With r²SCAN, we obtain for Sc3Hg2N2 (scandium mercury nitride) in R-3m, no. 166 a weighted surface energy γ̄ (Wulff shape) of 1.04 J m⁻², a relative area of the most exposed facet family in the Wulff construction of 39 %, a flatness of the Wulff polyhedron of 1.12, a particle elongation (Gibbs–Wulff construction) of 1 and a formation energy ΔEf for a 5 nm crystallite of -1.236 eV/atom. Calculations on Ti3TaC4 (titanium tantalum carbide) in Pm-3m, no. 221 with r²SCAN yield a weighted surface energy γ̄ (Wulff shape) of 1.75 J m⁻², a flatness of the Wulff polyhedron of 1, a particle elongation (Gibbs–Wulff construction) of 1 and a formation energy ΔEf for a 5 nm crystallite of -0.795 eV/atom. With r²SCAN, we obtain for yttrium monoiodide (YI) in P-6m2, no. 187 (face: (0 0 1)) (remark: with most of the surface rearranged) a weighted surface energy γ̄ (Wulff shape) of 0.49 J m⁻², a relative area of the most exposed facet family in the Wulff construction of 57 %, a flatness of the Wulff polyhedron of 1.3, a particle elongation (Gibbs–Wulff construction) of 1, a sphericity of the equilibrium crystal shape of 0.93 and a formation energy ΔEf for a 5 nm crystallite of -0.825 eV/atom. With r2SCAN+rVV10, we obtain for Cs3Ga13As10 (cesium gallium arsenide) in R-3, no. 148 a weighted surface energy γ̄ (Wulff shape) of 0.69 J m⁻², a relative area of the most exposed facet family in the Wulff construction of 29 %, a flatness of the Wulff polyhedron of 1.01, a particle elongation (Gibbs–Wulff construction) of 1, a sphericity of the equilibrium crystal shape of 0.96 and a formation energy ΔEf for a 5 nm crystallite of -0.280 eV/atom. Calculations on tin diselenide (SnSe2) in Fd-3m, no. 227 with r2SCAN+rVV10 (remark: with most of the surface rearranged) yield a weighted surface energy γ̄ (Wulff shape) of 0.42 J m⁻², a flatness of the Wulff polyhedron of 1, a particle elongation (Gibbs–Wulff construction) of 1, a sphericity of the equilibrium crystal shape of 0.97 and a formation energy ΔEf for a 5 nm crystallite of -0.350 eV/atom. With r2SCAN+rVV10, we obtain for tellurium dioxide (TeO2) in Pbcn, no. 60 a weighted surface energy γ̄ (Wulff shape) of 0.35 J m⁻², a relative area of the most exposed facet family in the Wulff construction of 71 %, a flatness of the Wulff polyhedron of 1.22, a particle elongation (Gibbs–Wulff construction) of 1.78, a sphericity of the equilibrium crystal shape of 0.79 and a formation energy ΔEf for a 5 nm crystallite of -1.064 eV/atom. Calculations on CrB-type yttrium monosilicide with GGA-PBEsol yield a weighted surface energy γ̄ (Wulff shape) of 1.29 J m⁻², a relative area of the most exposed facet family in the Wulff construction of 55 %, a flatness of the Wulff polyhedron of 1.03, a particle elongation (Gibbs–Wulff construction) of 1.17, a sphericity of the equilibrium crystal shape of 0.90 and a formation energy ΔEf for a 5 nm crystallite of -0.704 eV/atom. Calculations on Zr3CeC2N2 in P21/m, no. 11 with r²SCAN yield a weighted surface energy γ̄ (Wulff shape) of 1.19 J m⁻², a relative area of the most exposed facet family in the Wulff construction of 55 %, a flatness of the Wulff polyhedron of 1.6, a particle elongation (Gibbs–Wulff construction) of 1.01, a sphericity of the equilibrium crystal shape of 0.78 and a formation energy ΔEf for a 5 nm crystallite of -1.260 eV/atom. Calculations on Cs2Mg4SiF14 in C2/m with r²SCAN yield a weighted surface energy γ̄ (Wulff shape) of 0.25 J m⁻², a relative area of the most exposed facet family in the Wulff construction of 58 %, a flatness of the Wulff polyhedron of 2.02, a particle elongation (Gibbs–Wulff construction) of 2.03, a sphericity of the equilibrium crystal shape of 0.71 and a formation energy ΔEf for a 5 nm crystallite of -3.593 eV/atom. With r²SCAN, we obtain for SnPbBe22Cu20Ni4 in P4mm, no. 99 a weighted surface energy γ̄ (Wulff shape) of 0.68 J m⁻², a relative area of the most exposed facet family in the Wulff construction of 74 %, a flatness of the Wulff polyhedron of 5.97 and a formation energy ΔEf for a 5 nm crystallite of -0.039 eV/atom. With r²SCAN, we obtain for LaPd2 intermetallic in Cmcm, no. 63 a weighted surface energy γ̄ (Wulff shape) of 1.07 J m⁻², a relative area of the most exposed facet family in the Wulff construction of 32 %, a flatness of the Wulff polyhedron of 1.17, a particle elongation (Gibbs–Wulff construction) of 1.06, a sphericity of the equilibrium crystal shape of 0.94 and a formation energy ΔEf for a 5 nm crystallite of -0.657 eV/atom. Calculations on CaCoSi (calcium cobalt silicide) in P4/nmm, no. 129 with r²SCAN yield a weighted surface energy γ̄ (Wulff shape) of 0.83 J m⁻², a relative area of the most exposed facet family in the Wulff construction of 53 %, a flatness of the Wulff polyhedron of 2.51, a particle elongation (Gibbs–Wulff construction) of 1, a sphericity of the equilibrium crystal shape of 0.79 and a formation energy ΔEf for a 5 nm crystallite of -0.334 eV/atom.